| Formula | Symmetry | Theory | Remark | Bulk over shear modulus | Longitudinal sound speed [km/s] | Transverse sound speed [km/s] | Mean sound speed [km/s] | Debye temperature [K] | Minimum lattice thermal conductivity [W/(m K)] |
|---|---|---|---|---|---|---|---|---|---|
| C14H21NO4 | P-1 | r²SCAN+rVV10 | - | 2.35 | 3.72 | 1.94 | 2.17 | 319 | 1.0 |
| AgIn$_{5}$Te$_{8}$ | C2 | r²SCAN+rVV10 | - | 1.98 | 2.88 | 1.58 | 1.76 | 160 | 0.31 |
| Ba$_{3}$Fe$_{2}$MoO$_{9}$ | P-3m1 | r²SCAN+U | - | 1.97 | 6.15 | 3.38 | 3.77 | 475 | 1.3 |
| Ti$_{6}$CuTe$_{2}$ | P-62m | r2SCAN | metallic, and in good metals electrons carry most of the heat | 1.95 | 5.74 | 3.17 | 3.53 | 404 | 0.99 |